Simulation summary

Calculations on HfGeSiN4 (space group Cm) with GGA-PBE yield a shortest Hf–neighbor distance in the first coordination shell of 2.029 angstrom and a first-shell Hf bond distance (max.) of 2.246 angstrom.
Calculations on NaRbHI (space group P4mm, No. 99) (uniaxial strain ε = +2% along [001]) with GGA-PBE yield a strain averaged over the two transverse directions of -0.287 %.
Calculations on FeCrSb2 (space group P-3m1, No. 164) with LDA (remark: doubtful: it includes the strain energy of another functional's geometry) yield a formation energy of 0.3 eV/atom.
Calculations on ReHfS2Se2 (space group P-6m2, No. 187) (under biaxial strain of +2.4% in the (0001) plane) with LDA yield an electronic DOS in a window of about ±0.2 eV centered on the Fermi energy of 0.423 states/eV per atom.